Computed values

Formula & Case & Theory & Remark & Result \\
\hline
Cu(100) with 3.9 Cl per nm² on its terrace & etch step *CuCl + *Cl → CuCl2(g) (the Cu is an adatom, and takes Cl from the terrace), 1.01 nm² cell & r²SCAN+rVV10 & not checked against measurements; a higher saddle may lie on the way & activation energy E_a 0.19 eV; reverse activation barrier relative to the adsorbed products 0.27 eV \\
Si(001)-(2×1) with spectator H adatoms and a single C atom buried directly below the reaction site & reaction Si2H6(g) → SiH3* + SiH3* (dissociative adsorption) at the two atoms of one dimer (bare Si and bare Si), 2.36 nm² simulation cell & HSE06-D3(BJ)//r²SCAN+rVV10 with a CCSD(T) cluster correction & r2SCAN+rVV10 missed its lab check on barriers; a lower path may exist & E_a from the adsorbed state 0.73 eV; apparent activation energy (TS relative to the separated reactants) 0.20 eV; reverse activation barrier E_a(rev) 3.00 eV; overall reaction barrier, maximum energy rise from any state to a subsequent state 0.73 eV \\
fluorinated m-HfO2(-111), F areal density 18.3 × 10¹⁴ cm⁻² & ligand transfer F* + TiCl4 → Cl* + TiFCl3, which hands Cl to a top Hf atom (originally bonded to 5 F and 3 O), in-plane supercell area: 1.31 nm2 & ωB97M-V//r²SCAN+rVV10 & r2SCAN+rVV10 missed its lab check on barriers; a higher saddle may lie on the way; the saddle may be that of another motion; the starting site has a lower form; the surface is metastable, as it has a lower form & E_a from the adsorbed state 0.41 eV; energy of the transition state relative to the isolated reactants -0.41 eV; reverse activation barrier relative to the adsorbed products 0.08 eV \\
2×1 reconstruction of Si(100) with one NH2 and one H coadsorbed on each dimer and NH2 at the same end of every dimer in a row & reaction C4H9S* → C4H8 + SH* at a full inhibitor layer of butanethiol (bound by BuSH + NH2* → C4H9S* + NH3; 3.4 per nm²), 1.18 nm² periodic slab model & HSE06-D3(BJ)//r²SCAN+rVV10 & r2SCAN+rVV10 missed its lab check on layers' densities and losses & activation energy barrier 2.76 eV; ΔE_r (products adsorbed on the surface) 0.90 eV; ΔE_rxn to the separated products 1.38 eV; energy cost of desorbing the volatile by-product 0.48 eV \\
β-Si3N4(0001) with 6.0 OH and 6.0 NH per nm² & reaction C4H12NSi* + H2O → C4H13NOSi + H* at a full inhibitor layer of bis(dimethylamino)dimethylsilane (bound by SiMe2(NMe2)2 + H* → SiC4H12N* + C2H7N; 2.0 per nm²), 1.50 nm² cell & rev-vdW-DF2//r²SCAN+rVV10 & r2SCAN+rVV10 missed its lab check on layers' densities and losses; the slab has a lower form & activation barrier relative to the adsorbed state 1.46 eV; apparent barrier (transition state vs. separated reactants) 1.09 eV; reaction energy before product desorption, relative to the separated reactants -0.36 eV; ΔE_r for non-interacting reactants going to non-interacting products 0.57 eV; energy cost of desorbing the volatile by-product 0.94 eV \\
α-cristobalite SiO2(101) at a single-silanol coverage of 4.9 groups/nm² & etch step (*O)3Si(SH) + H2O(g) → (*O)2Si(OH)(SH) + *OH (H2O breaking the Si-O back bond), lateral cell size: 1.63 nm² & r²SCAN+rVV10 & this method missed its lab check on barriers & E_a (from the adsorbed state) 1.78 eV; E(TS) − E(separated reactants) 1.18 eV; backward barrier 0.36 eV \\
otherwise H-covered Si(001)-2×1, with one Ge atom in the nearest like top site that isn't bonded to the site & reaction SiHCl3(g) → SiHCl2* + Cl* (dissociative adsorption) at the two atoms of one dimer (bare Si and bare Si), 2.36 nm² cell & RPBE//r²SCAN+rVV10 & r2SCAN+rVV10 missed its lab check on barriers & E_a from the adsorbed state 0.29 eV; apparent activation energy (TS relative to the separated reactants) 0.43 eV; reverse activation barrier E_a(rev) 1.93 eV; overall reaction barrier, maximum energy rise from any state to a subsequent state 0.43 eV \\
α-AlF3(01-12) at its fivefold site & ligand transfer F* + Sn(acac)2 → acac* + SnF(acac), which hands acac to a top Al atom (originally bonded to 5 F), 1.92 nm² cell & HSE06-D3(BJ)//r²SCAN+rVV10 & r2SCAN+rVV10 missed its lab check on barriers; a higher saddle may lie on the way; a lower path may exist; the saddle covers only a later part of the step; the saddle may be that of another motion & forward activation energy, relative to the initial state (IS) 0.36 eV; energy of the transition state relative to the isolated reactants -1.78 eV; largest cumulative energy rise from any state to a later one on the reaction and desorption pathway 1.00 eV \\